First-principles data

At the r²SCAN level, Nb₂Pd₉Cu (P4/mmm) shows a L* (CIELAB colour) of 84, an a* of 2, a b* of 1 and a C* of 2.
At the r²SCAN level, Y₈PdGa₂ (C2/m) shows a L* (CIELAB colour) of 78, an a* of 1, a b* of 6 and a C* of 6.
At the r²SCAN level, NiRu₃As₈ (P2/m) shows a L* (CIELAB colour) of 73, an a* of -1, a b* of -1 and a C* of 1.
At the r2SCAN+rVV10 level, La₆AuS₅ (C2/m) shows a L* (CIELAB colour) of 67, an a* of 17, a b* of 35 and a C* of 39.
At the r²SCAN level, MgTi₅Ir₆ (Immm) shows a L* (CIELAB colour) of 79, an a* of 0.00, a b* of -1 and a C* of 1.
According to r²SCAN, Mg₃RhGa (Cmcm) has a L* (CIELAB colour) of 80, an a* of 3, a b* of 1 and a C* of 3.
According to r²SCAN, TiRuRhIr (Pmmm) has a L* (CIELAB colour) of 84, an a* of -1, a b* of -3 and a C* of 4.
According to r²SCAN, Zr₈RhPd₃ (P4/mmm) has a L* (CIELAB colour) of 82, an a* of 0.00, a b* of 2 and a C* of 2.
At the r2SCAN+rVV10 level, La₆Sn₂ON (Fm-3m) shows a L* (CIELAB colour) of 74, an a* of -2, a b* of 5 and a C* of 5.
At the r²SCAN level, Ba₂NiIrIn₄ (Amm2) shows a L* (CIELAB colour) of 74, an a* of 7, a b* of 0.00 and a C* of 7.
At the r²SCAN level, NbW (P4/nmm) shows a L* (CIELAB colour) of 80, an a* of 1, a b* of 2 and a C* of 2.
At the r²SCAN level, Ag8ZnAl4 (C2/m) shows a L* (CIELAB colour) of 87, an a* of 0.00, a b* of 2 and a C* of 2.
According to r²SCAN, Sc₄RuCu₂Al (R-3m) has a L* (CIELAB colour) of 75, an a* of 0.00, a b* of -2 and a C* of 2.
According to r²SCAN, CoAl2 (I4/mmm) has a L* (CIELAB colour) of 78, an a* of -1, a b* of 1 and a C* of 1.
According to r²SCAN, LaNiAgP₂ (P4/nmm) has a L* (CIELAB colour) of 72, an a* of -3, a b* of -1 and a C* of 3.
At the r²SCAN level, Y₂MgPd₃Ge₄ (P-4m2) shows a L* (CIELAB colour) of 75, an a* of 0.00, a b* of 3 and a C* of 3.